We ran harmonic transition-state theory on rev-vdW-DF2 on bond cleavage in adsorbed SiHF yielding SiF* + H* on the Mo/Si termination of tetragonal MoSi2(110) (remark: this method missed its lab check on barriers) and found that its log10 of the forward rate coefficient in s⁻¹ at 200 °C is 6.6, its log10 of the forward rate coefficient in s⁻¹ at 300 °C is 7.8, its log10 of the forward rate coefficient in s⁻¹ at 400 °C is 8.6 and its log10 of the reverse rate coefficient in s⁻¹ per surface site at 300 °C, for unit coverages of the reacting species is 7.8.

We ran harmonic transition-state theory on RPBE//rev-vdW-DF2 on the reaction MoH2(cyclo[CCHCHCHCH])(Cp)* → MoH2(Cp)* + cyclo[CCHCHCHCH]* on Mo(321) and found that its log10 of the forward rate coefficient in s⁻¹ at 200 °C is 10.0, its log10 of the forward rate coefficient in s⁻¹ at 300 °C is 10.5, its log10 of the forward rate coefficient in s⁻¹ at 400 °C is 10.9 and its log10 of the reverse rate coefficient in s⁻¹ per surface site at 300 °C, for unit coverages of the reacting species is 3.0.

When the reaction Ru(C2H5)Cp(CO)2* → Ru(C2H5)Cp(CO)* + CO* on Ru(0001) precovered with 5.0 C2H5 per nm² (periodic surface cell of 1.59 square nanometres) is calculated with harmonic transition-state theory on optB88-vdW//rev-vdW-DF2 (remark: the same calculation in rev-vdW-DF2 missed its lab check on clean surfaces' barriers; the layer rearranges into a higher form than its reference, and a lower one may exist; the search may have missed a lower arrangement of the layer; may be too fast, as any rise to the separated fragments isn't counted), the log10 of the forward rate coefficient in s⁻¹ at 200 °C is 5.8, the log10 of the forward rate coefficient in s⁻¹ at 300 °C is 7.1, the log10 of the forward rate coefficient in s⁻¹ at 400 °C is 8.1 and the log10(reaction probability per collision from the gas) at 300 °C, site blocking by the layer ignored is -2.3.

We ran harmonic transition-state theory on r²SCAN+rVV10//rev-vdW-DF2 on the reaction Mo(CH3NCH2)(N(CH3)2)3* → Mo(N(CH3)2)3* + CH3NCH2* on Si-terminated Mo3Si(110) (remark: the same calculation in rev-vdW-DF2 missed its lab check on barriers) and found that its log10 of the forward rate coefficient in s⁻¹ at 200 °C is 9.4, its log10 of the forward rate coefficient in s⁻¹ at 300 °C is 10.1, its log10 of the forward rate coefficient in s⁻¹ at 400 °C is 10.5 and its log10 of the reverse rate coefficient in s⁻¹ per surface site at 300 °C, for unit coverages of the reacting species is 3.2.

When the decomposition of chemisorbed or physisorbed CCN to surface-bound C2 and N on Al/Rh-terminated RhAl(110) is calculated with harmonic transition-state theory on rev-vdW-DF2 (remark: this method missed its lab check on barriers), the log10 of the forward rate coefficient in s⁻¹ at 200 °C is -8.1, the log10 of the forward rate coefficient in s⁻¹ at 300 °C is -4.5, the log10 of the forward rate coefficient in s⁻¹ at 400 °C is -2.1 and the log10 of the reverse rate coefficient in s⁻¹ per surface site at 300 °C, for unit coverages of the reacting species is -4.8.

We ran harmonic transition-state theory on RPBE//rev-vdW-DF2 on the step in which adsorbed Al(C2H5)3 and adsorbed ScCl3 react to give adsorbed Al(C2H5)3Cl and adsorbed ScCl2 on Al/Sc-terminated Al3Sc(111) (remark: the saddle is only one stage's, and another may be higher; DFT didn't follow the whole path) and found that its log10 of the site-normalized forward rate constant in s⁻¹ at unit coverages, 200 °C is -1.9, its log10 of the site-normalized forward rate constant in s⁻¹ at unit coverages, 300 °C is 0.4, its log10 of the site-normalized forward rate constant in s⁻¹ at unit coverages, 400 °C is 2.1 and its log10 of the reverse rate coefficient in s⁻¹ per surface site at 300 °C, for unit coverages of the reacting species is 7.6.

When the transfer of one hydrogen atom from adsorbed Mo(NH)(OH) to the Mo/N-terminated β-Mo2N(001) surface to leave adsorbed MoO(NH) is calculated with harmonic transition-state theory on optB88-vdW//rev-vdW-DF2 (remark: the same calculation in rev-vdW-DF2 missed its lab check on barriers), the log10 of the forward rate coefficient in s⁻¹ at 200 °C is 4.0, the log10 of the forward rate coefficient in s⁻¹ at 300 °C is 5.5, the log10 of the forward rate coefficient in s⁻¹ at 400 °C is 6.5 and the log10 of the reverse rate coefficient in s⁻¹ per surface site at 300 °C, for unit coverages of the reacting species is -0.6.

We ran harmonic transition-state theory on r²SCAN+rVV10//rev-vdW-DF2 on the reaction Ni(tmeda)(C2H5)Cl* → Ni(tmeda)(C2H4)Cl* + H* on Al/Ni-terminated NiAl(110) (tmeda: tetramethylethylenediamine) (remark: the same calculation in rev-vdW-DF2 missed its lab check on barriers) and found that its log10 of the forward rate coefficient in s⁻¹ at 200 °C is -0.5, its log10 of the forward rate coefficient in s⁻¹ at 300 °C is 1.7 and its log10 of the forward rate coefficient in s⁻¹ at 400 °C is 3.3.

We ran harmonic transition-state theory on rev-vdW-DF2 on Al(CH3)3F* + TaF4* -> Al(CH3)2F* + Ta(CH3)F4* on Al-terminated Al3Ta (110) (remark: this method missed its lab check on barriers; the saddle is only one stage's, and another may be higher; DFT didn't follow the whole path) and found that its log10 of the site-normalized forward rate constant in s⁻¹ at unit coverages, 200 °C is 6.3, its log10 of the site-normalized forward rate constant in s⁻¹ at unit coverages, 300 °C is 7.2, its log10 of the site-normalized forward rate constant in s⁻¹ at unit coverages, 400 °C is 7.9 and its log10 of the reverse rate coefficient in s⁻¹ per surface site at 300 °C, for unit coverages of the reacting species is 6.5.

When Ir(cyclo[C(CH2)CHCHCHCH])(cod)* → Ir(cod)* + cyclo[C(CH2)CHCHCHCH]* on Ir(211) (cod: 1,5-cyclooctadiene) is calculated with harmonic transition-state theory on RPBE//rev-vdW-DF2, the log10 of the forward rate coefficient in s⁻¹ at 200 °C is 10.9, the log10 of the forward rate coefficient in s⁻¹ at 300 °C is 11.3, the log10 of the forward rate coefficient in s⁻¹ at 400 °C is 11.6 and the log10 of the reverse rate coefficient in s⁻¹ per surface site at 300 °C, for unit coverages of the reacting species is -3.9.

We ran harmonic transition-state theory on r²SCAN+rVV10//rev-vdW-DF2 on dissociation of adsorbed SiH2Br2 into SiHBr2* and H* on Si-terminated t-WSi2(112) (tetragonal) (remark: the same calculation in rev-vdW-DF2 missed its lab check on barriers) and found that its log10 of the forward rate coefficient in s⁻¹ at 200 °C is 7.6, its log10 of the forward rate coefficient in s⁻¹ at 300 °C is 8.4, its log10 of the forward rate coefficient in s⁻¹ at 400 °C is 9.0, its log10 of the reverse rate coefficient in s⁻¹ per surface site at 300 °C, for unit coverages of the reacting species is -3.9 and its common logarithm of the reaction probability per molecule striking the surface from the gas at 300 °C is -4.1.

We ran harmonic transition-state theory on rev-vdW-DF2 on the reaction SiH2Cl* → SiH2* + Cl* on Si-terminated PtSi(011) (axes b < a < c) (remark: this method missed its lab check on barriers; no saddle, as the path falls straight to the products) and found that its log10 of the forward rate coefficient in s⁻¹ at 200 °C is 8.7, its log10 of the forward rate coefficient in s⁻¹ at 300 °C is 9.3, its log10 of the forward rate coefficient in s⁻¹ at 400 °C is 9.6 and its log10 of the reverse rate coefficient in s⁻¹ per surface site at 300 °C, for unit coverages of the reacting species is 6.7.

We ran harmonic transition-state theory on RPBE//rev-vdW-DF2 on the reaction Zn(Me-amd)* → Zn* + Me-amd* on Cu(111) (Me-amd: N,N'-dimethylacetamidinate) (remark: the saddle has no imaginary mode on a rigid slab) and found that its log10 of the forward rate coefficient in s⁻¹ at 200 °C is 8.2, its log10 of the forward rate coefficient in s⁻¹ at 300 °C is 8.9, its log10 of the forward rate coefficient in s⁻¹ at 400 °C is 9.4 and its log10 of the reverse rate coefficient in s⁻¹ per surface site at 300 °C, for unit coverages of the reacting species is 10.5.

We ran harmonic transition-state theory on optB88-vdW//rev-vdW-DF2 on the elementary step CH3CHCH* + * → CH2CHCH* + H* on TaSi2(10-12) with Si termination (remark: the same calculation in rev-vdW-DF2 missed its lab check on barriers) and found that its log10 of the forward rate coefficient in s⁻¹ at 200 °C is -1.0, its log10 of the forward rate coefficient in s⁻¹ at 300 °C is 1.3, its log10 of the forward rate coefficient in s⁻¹ at 400 °C is 2.9 and its log10 of the reverse rate coefficient in s⁻¹ per surface site at 300 °C, for unit coverages of the reacting species is 2.3.

We ran harmonic transition-state theory on rev-vdW-DF2 on *SiCl2I → *SiCl2 + *I on C54-TiSi2(111) (Si-terminated) (remark: this method missed its lab check on barriers) and found that its log10 of the forward rate coefficient in s⁻¹ at 200 °C is 11.6, its log10 of the forward rate coefficient in s⁻¹ at 300 °C is 11.7, its log10 of the forward rate coefficient in s⁻¹ at 400 °C is 11.8 and its log10 of the reverse rate coefficient in s⁻¹ per surface site at 300 °C, for unit coverages of the reacting species is 9.9.

When the reaction CoCl2* + H* → CoCl* + HCl* on Si-terminated CoSi2(111) is calculated with harmonic transition-state theory on optB88-vdW//rev-vdW-DF2 (remark: the same calculation in rev-vdW-DF2 missed its lab check on barriers; the saddle is only one stage's, and another may be higher; DFT didn't follow the whole path), the log10 of the site-normalized forward rate constant in s⁻¹ at unit coverages, 200 °C is 2.5, the log10 of the site-normalized forward rate constant in s⁻¹ at unit coverages, 300 °C is 4.5, the log10 of the site-normalized forward rate constant in s⁻¹ at unit coverages, 400 °C is 5.9 and the log10 of the reverse rate coefficient in s⁻¹ per surface site at 300 °C, for unit coverages of the reacting species is 11.6.

We ran harmonic transition-state theory on optB88-vdW//rev-vdW-DF2 on the elementary step CH3CCH* + * → CH3CC* + H* on NiSi2(111) with Si termination (remark: the same calculation in rev-vdW-DF2 missed its lab check on barriers) and found that its log10 of the forward rate coefficient in s⁻¹ at 200 °C is 0.0, its log10 of the forward rate coefficient in s⁻¹ at 300 °C is 2.4, its log10 of the forward rate coefficient in s⁻¹ at 400 °C is 4.1, its log10 of the reverse rate coefficient in s⁻¹ per surface site at 300 °C, for unit coverages of the reacting species is 7.1 and its common logarithm of the reaction probability per molecule striking the surface from the gas at 300 °C is -0.6.

We ran harmonic transition-state theory on rev-vdW-DF2 on the elementary step AlBrCl* + * → AlCl* + Br* on Al3Ti(110) with Al termination (remark: this method missed its lab check on barriers) and found that its log10 of the forward rate coefficient in s⁻¹ at 200 °C is 9.5, its log10 of the forward rate coefficient in s⁻¹ at 300 °C is 10.0, its log10 of the forward rate coefficient in s⁻¹ at 400 °C is 10.4 and its log10 of the reverse rate coefficient in s⁻¹ per surface site at 300 °C, for unit coverages of the reacting species is 12.3.

When the reaction SiHCH3* → CH3* + SiH* on Si-terminated IrSi(011) (axes b < a < c) is calculated with harmonic transition-state theory on r²SCAN+rVV10//rev-vdW-DF2 (remark: the same calculation in rev-vdW-DF2 missed its lab check on barriers), the log10 of the forward rate coefficient in s⁻¹ at 200 °C is 3.8, the log10 of the forward rate coefficient in s⁻¹ at 300 °C is 5.3, the log10 of the forward rate coefficient in s⁻¹ at 400 °C is 6.4 and the log10 of the reverse rate coefficient in s⁻¹ per surface site at 300 °C, for unit coverages of the reacting species is 5.2.

When the reaction Ru(Me-amd)(CO)* → Ru(CO)* + Me-amd* on Al-terminated RuAl(100) (Me-amd: N,N'-dimethylacetamidinate) is calculated with harmonic transition-state theory on r²SCAN+rVV10//rev-vdW-DF2 (remark: the same calculation in rev-vdW-DF2 missed its lab check on barriers), the log10 of the forward rate coefficient in s⁻¹ at 200 °C is 4.4, the log10 of the forward rate coefficient in s⁻¹ at 300 °C is 6.0 and the log10 of the forward rate coefficient in s⁻¹ at 400 °C is 7.1.

When the decomposition of chemisorbed or physisorbed CH3CCHCCH2 to surface-bound CH3CCHCCH and H on Al/Ir-terminated IrAl(110) is calculated with harmonic transition-state theory on RPBE//rev-vdW-DF2, the log10 of the forward rate coefficient in s⁻¹ at 200 °C is 8.1, the log10 of the forward rate coefficient in s⁻¹ at 300 °C is 9.0, the log10 of the forward rate coefficient in s⁻¹ at 400 °C is 9.6 and the log10 of the reverse rate coefficient in s⁻¹ per surface site at 300 °C, for unit coverages of the reacting species is 4.8.

We ran harmonic transition-state theory on RPBE//rev-vdW-DF2 on the reaction WO2* → WO* + O* on W(110) and found that its log10 of the forward rate coefficient in s⁻¹ at 200 °C is 0.7, its log10 of the forward rate coefficient in s⁻¹ at 300 °C is 2.9, its log10 of the forward rate coefficient in s⁻¹ at 400 °C is 4.4, its log10 of the reverse rate coefficient in s⁻¹ per surface site at 300 °C, for unit coverages of the reacting species is 5.5 and its common logarithm of the reaction probability per molecule striking the surface from the gas at 300 °C is 0.0.

We ran harmonic transition-state theory on r²SCAN+rVV10//rev-vdW-DF2 on decomposition of adsorbed (CH3)2NNH2 to adsorbed N(CH3)2 and adsorbed NH2 on Hf/N-terminated HfN(100) (remark: the same calculation in rev-vdW-DF2 missed its lab check on barriers; the program warned about an electronic state) and found that its log10 of the forward rate coefficient in s⁻¹ at 200 °C is 11.1, its log10 of the forward rate coefficient in s⁻¹ at 300 °C is 11.5, its log10 of the forward rate coefficient in s⁻¹ at 400 °C is 11.8, its log10 of the reverse rate coefficient in s⁻¹ per surface site at 300 °C, for unit coverages of the reacting species is -16.5 and its common logarithm of the reaction probability per molecule striking the surface from the gas at 300 °C is 0.0.

We ran harmonic transition-state theory on RPBE//rev-vdW-DF2 on the surface reaction CH3(a) → CH2(a) + H(a) on the Si termination of TiSi(210) (unit cell axes b < c < a) and found that its log10 of the forward rate coefficient in s⁻¹ at 200 °C is 4.5, its log10 of the forward rate coefficient in s⁻¹ at 300 °C is 6.1, its log10 of the forward rate coefficient in s⁻¹ at 400 °C is 7.1 and its log10 of the reverse rate coefficient in s⁻¹ per surface site at 300 °C, for unit coverages of the reacting species is 6.1.

When the elementary step SiClOH* → SiOH* + Cl* on the Ru/Si-terminated (110) surface of RuSi in the CsCl structure type is calculated with harmonic transition-state theory on rev-vdW-DF2 (remark: this method missed its lab check on barriers), the log10 of the forward rate coefficient in s⁻¹ at 200 °C is 6.6, the log10 of the forward rate coefficient in s⁻¹ at 300 °C is 7.7, the log10 of the forward rate coefficient in s⁻¹ at 400 °C is 8.4 and the log10 of the reverse rate coefficient in s⁻¹ per surface site at 300 °C, for unit coverages of the reacting species is 11.0.

We ran harmonic transition-state theory on optB88-vdW//rev-vdW-DF2 on the reaction CFO* → CF* + O* on Co(0001) (remark: the same calculation in rev-vdW-DF2 missed its lab check on barriers) and found that its log10 of the forward rate coefficient in s⁻¹ at 200 °C is 2.5, its log10 of the forward rate coefficient in s⁻¹ at 300 °C is 4.3, its log10 of the forward rate coefficient in s⁻¹ at 400 °C is 5.5 and its log10 of the reverse rate coefficient in s⁻¹ per surface site at 300 °C, for unit coverages of the reacting species is -0.1.

When the reaction Ni(dmap)2* → Ni(CH3N(CH2)CH2CH(CH3)O)(dmap)* + H* on Ni(111) (dmap: 1-dimethylamino-2-propoxide) is calculated with harmonic transition-state theory on rev-vdW-DF2 (remark: this method missed its lab check on barriers), the log10 of the forward rate coefficient in s⁻¹ at 200 °C is 5.6, the log10 of the forward rate coefficient in s⁻¹ at 300 °C is 6.8, the log10 of the forward rate coefficient in s⁻¹ at 400 °C is 7.7, the log10 of the reverse rate coefficient in s⁻¹ per surface site at 300 °C, for unit coverages of the reacting species is 2.7 and the common logarithm of the reaction probability per molecule striking the surface from the gas at 300 °C is 0.0.

We ran harmonic transition-state theory on optB88-vdW//rev-vdW-DF2 on NH(ads) + O(ads) → OH(ads) + N(ads) on Si-terminated NbSi2(10-12) (remark: the same calculation in rev-vdW-DF2 missed its lab check on barriers; the surface itself rearranges) and found that its log10 of the site-normalized forward rate constant in s⁻¹ at unit coverages, 200 °C is 1.4, its log10 of the site-normalized forward rate constant in s⁻¹ at unit coverages, 300 °C is 3.4, its log10 of the site-normalized forward rate constant in s⁻¹ at unit coverages, 400 °C is 4.8 and its log10 of the reverse rate coefficient in s⁻¹ per surface site at 300 °C, for unit coverages of the reacting species is 11.2.

We ran harmonic transition-state theory on r²SCAN+rVV10//rev-vdW-DF2 on CH2CHCH* → C2H2* + CH2* on Si-terminated RhSi(011) (MnP type, lattice parameters b < a < c) (remark: the same calculation in rev-vdW-DF2 missed its lab check on barriers) and found that its log10 of the forward rate coefficient in s⁻¹ at 200 °C is -5.0, its log10 of the forward rate coefficient in s⁻¹ at 300 °C is -1.9, its log10 of the forward rate coefficient in s⁻¹ at 400 °C is 0.3 and its log10 of the reverse rate coefficient in s⁻¹ per surface site at 300 °C, for unit coverages of the reacting species is 3.4.

We ran harmonic transition-state theory on optB88-vdW//rev-vdW-DF2 on the reaction TiF2* → TiF* + F* on Al-terminated γ-TiAl(110) (remark: the same calculation in rev-vdW-DF2 missed its lab check on barriers) and found that its log10 of the forward rate coefficient in s⁻¹ at 200 °C is 1.1, its log10 of the forward rate coefficient in s⁻¹ at 300 °C is 3.2, its log10 of the forward rate coefficient in s⁻¹ at 400 °C is 4.6 and its log10 of the reverse rate coefficient in s⁻¹ per surface site at 300 °C, for unit coverages of the reacting species is 9.6.

We ran harmonic transition-state theory on rev-vdW-DF2 on decomposition of adsorbed SiClCH3 to adsorbed CH3 and adsorbed SiCl on Ni/Si-terminated NiSi(111) (remark: this method missed its lab check on barriers) and found that its log10 of the forward rate coefficient in s⁻¹ at 200 °C is 1.4, its log10 of the forward rate coefficient in s⁻¹ at 300 °C is 3.3, its log10 of the forward rate coefficient in s⁻¹ at 400 °C is 4.6 and its log10 of the reverse rate coefficient in s⁻¹ per surface site at 300 °C, for unit coverages of the reacting species is -3.5.

We ran harmonic transition-state theory on r²SCAN+rVV10//rev-vdW-DF2 on H loss from Ta(NH)Cl3* to give TaNCl3* and H* on the N-terminated (10-11) facet of epsilon-TaN (remark: the same calculation in rev-vdW-DF2 missed its lab check on barriers) and found that its log10 of the forward rate coefficient in s⁻¹ at 200 °C is 6.6, its log10 of the forward rate coefficient in s⁻¹ at 300 °C is 7.8, its log10 of the forward rate coefficient in s⁻¹ at 400 °C is 8.7 and its log10 of the reverse rate coefficient in s⁻¹ per surface site at 300 °C, for unit coverages of the reacting species is -2.1.